## the gas-phase ligand exchange TiI4 + AlH3 → TiHI3 + AlH2I
r2SCAN-D4//ωB97X-D3(BJ) results
remark: not checked against measurements
reaction enthalpy at 298 K: 27.2 kJ/mol

## the gas-phase reaction NiBr2 + H2 → NiHBr + HBr
r2SCAN-D4//PBE0-D3(BJ) results
remark: not checked against measurements; the program warned about an electronic state
reaction enthalpy at 298 K: 162.4 kJ/mol

## reaction InCl3(g) + SiH4(g) → In(SiH3)Cl2(g) + HCl(g)
ωB97M-V//ωB97X-D3(BJ) results
remark: not checked against measurements
reaction enthalpy at 298 K: 54.0 kJ/mol
Gibbs energy of reaction at 100 °C and 1 bar: 46.7 kJ/mol
Gibbs energy of reaction at 200 °C and 1 bar: 45.0 kJ/mol
Gibbs energy of reaction at 300 °C and 1 bar: 43.1 kJ/mol
Gibbs energy of reaction at 400 °C and 1 bar: 41.3 kJ/mol

## gas-phase reaction CH2CHCHO → CH2CHCO + H
ωB97M-V//PBE0-D3(BJ) results
reaction enthalpy at 298 K: 368.1 kJ/mol

## gas-phase reaction cyclo[CH(SiCl3)CHCHCHCH] → cyclo[C(SiCl3)CHCHCHCH] + H
PBE0-D3(BJ) results
remark: not checked against measurements
reaction enthalpy at 298 K: 334.0 kJ/mol
reaction entropy at 298 K and 1 bar: 129 J/(mol K)

## the gas-phase ligand exchange SiH(N(CH3)2)3 + Al(CH3)3 → Si(CH3)(N(CH3)2)3 + AlH(CH3)2
r2SCAN-D4//ωB97X-D3(BJ) results
remark: not checked against measurements
reaction enthalpy at 298 K: -0.2 kJ/mol

## the gas-phase reaction PH2(NiPr2) → PH2(NHiPr) + propene
PBE0-D3(BJ) results
remark: not checked against measurements
reaction enthalpy at 298 K: 72.3 kJ/mol
reaction entropy at 298 K and 1 bar: 189 J/(mol K)

## gas-phase reaction Zn(NEtMe)2 → ZnH(NEtMe) + MeN=CHMe
PBE0-D3(BJ) results
remark: not checked against measurements
reaction enthalpy at 298 K: 87.6 kJ/mol
reaction entropy at 298 K and 1 bar: 171 J/(mol K)

## the gas-phase reaction AlH(N(CH3)2)2 → AlH(N(CH3)2)(CH3N) + CH3
rev-vdW-DF2//PBE0-D3(BJ) results
remark: not checked against measurements
reaction enthalpy at 298 K: 355.4 kJ/mol

## gas-phase reaction ZnH(vinyl) → ZnH2 + C2H2
CCSD(T)//PBE0-D3(BJ) results
remark: not checked against measurements
reaction enthalpy at 298 K: 164.4 kJ/mol

## reaction Pt(CH3)2(CO)2(g) + SiH4(g) → Pt(SiH3)(CH3)(CO)2(g) + CH4(g)
ωB97M-V//ωB97X-D3(BJ) results
remark: not checked against measurements
reaction enthalpy at 298 K: -91.4 kJ/mol
Gibbs energy of reaction at 100 °C and 1 bar: -89.7 kJ/mol
Gibbs energy of reaction at 200 °C and 1 bar: -89.2 kJ/mol
Gibbs energy of reaction at 300 °C and 1 bar: -88.6 kJ/mol
Gibbs energy of reaction at 400 °C and 1 bar: -87.9 kJ/mol

## homogeneous gas reaction in which SiCl(CH3)3 and AlH3 swap ligands to yield SiHCl(CH3)2 and AlH2(CH3)
r2SCAN-D4//ωB97X-D3(BJ) results
remark: not checked against measurements
reaction enthalpy at 298 K: 6.4 kJ/mol

## abstraction RhCl3(g) + SiCl3(g) → RhCl2(g) + SiCl4(g)
PW6B95-D3(BJ)//ωB97X-D3(BJ) results
remark: the same calculation in ωB97M-V missed its lab check on transition metals' reaction enthalpies; a ground state's spin is unsure
reaction enthalpy at 298 K: -252.5 kJ/mol

## the gas-phase reaction Hf(MeCp)2Me(OMe) + H2O → Hf(MeCp)2(OH)(OMe) + CH4
r2SCAN-D4//PBE0-D3(BJ) results
remark: not checked against measurements
reaction enthalpy at 298 K: -152.3 kJ/mol

## gas-phase reaction Cu(hfac)(vtms) → Cu(hfac) + vtms, hfac: hexafluoroacetylacetonate, vtms: vinyltrimethylsilane, SiC5H12
PBE0-D3(BJ) results
remark: not checked against measurements
reaction enthalpy at 298 K: 181.5 kJ/mol
reaction entropy at 298 K and 1 bar: 186 J/(mol K)

## gas-phase reaction SiCl2 → SiCl + Cl
CCSD(T)//PBE0-D3(BJ) results
reaction enthalpy at 298 K: 425.9 kJ/mol

## gas-phase reaction Pt(acac)2 → Pt(acac)(CH3) + CH3C(O)CHCO, acac: acetylacetonate
rev-vdW-DF2//PBE0-D3(BJ) results
remark: not checked against measurements
reaction enthalpy at 298 K: 294.9 kJ/mol

## reaction of SiH2I2 with HCl to form SiHClI2 and H2 in the gas phase
r2SCAN-D4//ωB97X-D3(BJ) results
reaction enthalpy at 298 K: -81.5 kJ/mol

## the gas-phase oxidative addition PtCl2(CO) + SiH2Cl2 → PtH(SiHCl2)Cl2(CO)
ωB97M-V//ωB97X-D3(BJ) results
remark: this method missed its lab check on transition metals' reaction enthalpies; a species has a lower, rearranged form
reaction enthalpy at 298 K: -126.9 kJ/mol
Gibbs energy of reaction at 100 °C and 1 bar: -62.0 kJ/mol
Gibbs energy of reaction at 200 °C and 1 bar: -44.0 kJ/mol
Gibbs energy of reaction at 300 °C and 1 bar: -26.0 kJ/mol
Gibbs energy of reaction at 400 °C and 1 bar: -8.1 kJ/mol

## gas-phase reaction cyclo[C(CHCH3)CHCHCHCH] → cyclo[C(CHCH2)CHCHCHCH] + H
optB88-vdW//PBE0-D3(BJ) results
reaction enthalpy at 298 K: 324.6 kJ/mol

## gas-phase reaction CHF3 → CF2 + HF
rev-vdW-DF2//PBE0-D3(BJ) results
remark: not checked against measurements
reaction enthalpy at 298 K: 233.0 kJ/mol

## bimolecular gas-phase insertion step SiCl2 + GeCl4 → GeCl3SiCl3
r2SCAN-D4//ωB97X-D3(BJ) results
reaction enthalpy at 298 K: -201.0 kJ/mol

## gas-phase reaction Mg(vinyl)2 → MgH(vinyl) + C2H2
ωB97M-V//PBE0-D3(BJ) results
remark: not checked against measurements
reaction enthalpy at 298 K: 159.5 kJ/mol
Gibbs energy of reaction at 298 K and 1 bar: 123 kJ/mol
Gibbs energy of reaction at 500 K and 1 bar: 95 kJ/mol
Gibbs energy of reaction at 700 K and 1 bar: 66 kJ/mol

## gas-phase reaction RuOF2 → RuOF + F
CCSD(T)//PBE0-D3(BJ) results
remark: not checked against measurements; a ground state's spin is unsure; the program warned about an electronic state
reaction enthalpy at 298 K: 403.7 kJ/mol

## gas-phase reaction Ru(hfac)2(CO)2 → Ru(hfac)2(CO) + CO, hfac: hexafluoroacetylacetonate
ωB97M(2)//PBE0-D3(BJ) results
remark: the same calculation in ωB97M-V missed its lab check
reaction enthalpy at 298 K: 180.4 kJ/mol

## abstraction BCl3(g) + SiH3(g) → BCl2(g) + SiH3Cl(g)
ωB97M-V//ωB97X-D3(BJ) results
reaction enthalpy at 298 K: 43.3 kJ/mol
Gibbs energy of reaction at 100 °C and 1 bar: 37.9 kJ/mol
Gibbs energy of reaction at 200 °C and 1 bar: 36.7 kJ/mol
Gibbs energy of reaction at 300 °C and 1 bar: 35.4 kJ/mol
Gibbs energy of reaction at 400 °C and 1 bar: 34.3 kJ/mol

## addition reaction RuO4 + NH3 → RuO3(NH2)(OH) in the gas phase
PBE0-D3(BJ)//ωB97X-D3(BJ) results
remark: not checked against measurements; a species has a lower, rearranged form
reaction enthalpy at 298 K: 92.9 kJ/mol

## reaction of SiCl4 with H2O2 to form SiCl3OOH and HCl in the gas phase
r2SCAN-D4//ωB97X-D3(BJ) results
reaction enthalpy at 298 K: -8.7 kJ/mol

## gas-phase reaction cyclo[C(CHCH2)CHCHCHCHCH] → cyclo[C(CCH)CHCHCHCHCH] + H2
optB88-vdW//PBE0-D3(BJ) results
remark: not checked against measurements
reaction enthalpy at 298 K: 165.1 kJ/mol

## gas-phase reaction Al(C2H5)2I → Al(C2H5)2 + I
optB88-vdW//PBE0-D3(BJ) results
remark: not checked against measurements
reaction enthalpy at 298 K: 344.8 kJ/mol

## gas-phase ligand exchange Si(CH3)3(N(CH3)2) + AlH3 → SiH(CH3)3 + AlH2(N(CH3)2)
PW6B95-D3(BJ)//ωB97X-D3(BJ) results
remark: not checked against measurements
reaction enthalpy at 298 K: -45.9 kJ/mol

## gas-phase reaction ZnHF → Zn + HF
ωB97M-V//PBE0-D3(BJ) results
remark: not checked against measurements
reaction enthalpy at 298 K: 65.2 kJ/mol
Gibbs energy of reaction at 298 K and 1 bar: 35 kJ/mol
Gibbs energy of reaction at 500 K and 1 bar: 14 kJ/mol
Gibbs energy of reaction at 700 K and 1 bar: -7 kJ/mol